Sr2As2O2S3 (space group C2/m) by HSE06 => calculated smallest direct gap 1.978 eV
C$_{7}$H$_{11}$NO$_{5}$ (space group No. 2), ε_[010] = -1%, uniaxial by HSE06+D3(BJ) => calculated smallest direct gap 3.966 eV, uniaxial stress, positive in tension -0.141 GPa
ordered In$_{0.5}$Al$_{0.5}$Se (space group No. 8) by r2SCAN => calculated smallest direct gap 1.330 eV
Pb3CdS4 (space group P4/mmm) by HSE06 => calculated smallest direct gap 0.784 eV
As7PS12 (space group Pm) by GW (G0W0 from PBEsol) => calculated smallest direct gap 1.732 eV
Ne (space group Fm-3m), at 4 GPa by GW (G0W0 from HSE06) => calculated smallest direct gap 20.79 eV [lab value: Ne (fcc, Fm-3m) at ambient pressure: band gap 21.69 eV]
BiFTe (space group No. 156) by HSE06+D3 => calculated smallest direct gap 1.833 eV, median energy of the optical transitions 4.551 eV
Al$_{3}$As$_{4}$B$_{2}$Sb (space group No. 8) by evGW@r2SCAN => calculated smallest direct gap 1.769 eV
BaCaCl$_{6}$In$_{2}$ (space group No. 146), using the CaIn$_{2}$PbCl$_{6}$ cell parameters by r2SCAN0 => calculated smallest direct gap 5.411 eV
fluorosilane (SiH$_{3}$F) (space group No. 14) by HSE06+D3 => calculated smallest direct gap 7.665 eV, hole mass (harmonic mean over directions) 2.316 m_e
CuGePS (space group No. 160), +4.5% shear deformation between [0001] and [1$\bar{1}$00] by HSE06 (remark: doubtful) => calculated smallest direct gap 0.628 eV
antiperovskite Ca$_{3}$OSn, ε_[111] = +1.5%, uniaxial by HSE06 => calculated smallest direct gap 0.463 eV, energy relative to the unstrained cell 1.832 meV/atom, uniaxial stress, positive in tension 1.865 GPa
BaBe$_{2}$F$_{8}$Na$_{2}$ (space group No. 166) by HSE06 => calculated smallest direct gap 9.159 eV
WMoTe4 (space group Cmm2) by LDA => calculated smallest direct gap 1.032 eV
Ge$_{2}$Mg$_{2}$S$_{3}$Te (space group No. 8) by HSE06 => calculated smallest direct gap 1.468 eV
sulfur (S) (space group No. 154), pressure: 0.5 GPa by GLLB-SC => calculated smallest direct gap 3.764 eV